| Compound | Symmetry | System | Method | Remark | Surface energy σ [J/m²] |
|---|---|---|---|---|---|
| Al3Ga2Zn2(100) slab | C2/m, monoclinic | 11.4 Å thick film | HSE06 | doubtful: it includes the strain energy of another functional's geometry | 0.79 |
| Sn4PbS5(100) slab | I4, tetragonal | 9.1 Å thick film | HISS | doubtful: it includes the strain energy of another functional's geometry | 0.03 |
| CuAuBa2As2(11-20) slab | P-6m2, hexagonal | 4.4 Å thick film | r2SCAN+D3(BJ)-ATM+SOC | doubtful: it includes the strain energy of another functional's geometry | 0.77 |
| SrLa5Ag6 | Cmmm | (100) surface, 8.0 Å film | HSE12s | doubtful: it includes the strain energy of another functional's geometry | 0.74 |
| RuTaO4(110) slab | I4_1md, tetragonal | 4.8 Å thick film | HSE06 | doubtful: it includes the strain energy of another functional's geometry | 1.42 |
| Pb4S3Se(100) slab | P2_1/m, monoclinic | 7.9 Å thick film | MS0 | doubtful: it includes the strain energy of another functional's geometry | 0.34 |
| ZnLaAs2(100) slab | P4/nmm, tetragonal | 8.1 Å thick film | GAM | doubtful: it includes the strain energy of another functional's geometry | 0.29 |
| Zn4MgSe5(100) slab | I-4, tetragonal | 4.5 Å thick film | HSE06 | - | 0.56 |